Crystal & Symmetry & System & Theory & Remark & DOS near E$_{F}$ (about ±0.4 eV) [states/eV per atom] \\
\hline
Pd5Ag3 & Cmmm & - & r²SCAN+rVV10 & - & 0.777 \\
Cu$_{3}$Sn & #194 & point defect Pd$_{\mathrm{Sn}}$, substituted fraction x = 1/6 & LDA & - & 0.301 \\
La$_{4}$As$_{2}$SbBi & #10 & point defect H$_{\mathrm{i}}^{0}$, simulation box of 32 atoms & r²SCAN & doubtful: the average over energy may be far from the value at the Fermi level itself, and can even change the other way & 0.335 \\
Ba2WAlO6 & Fm-3m & Zn substituting for Al, 1 in 4 & HSE & doubtful: the run may have ended in a false, metastable or unconverged electronic or spin state & 0.209 \\
RhPtPdSn & Pmmm & neutral Rh-on-Sn antisite, 32-atom cell & HSE03 & - & 0.746 \\
Mo$_{2}$As$_{3}$ & #12 & - & LDA & - & 0.446 \\
Ti$_{2}$AlN MAX phase & - & point defect Mo$_{\mathrm{Al}}$, substituted fraction x = 1/8 & GGA-PBEsol & - & 0.492 \\
BaPt$_{3}$ & #12 & - & GGA-PBEsol & - & 0.562 \\